BaSm2PtO5 in P4/mbm, no. 127, Zr_Sm, optimal growth conditions for forming the defect; r2SCAN with HSE06 band edges; defect formation energy E^f for a mid-gap Fermi level: 2.23 eV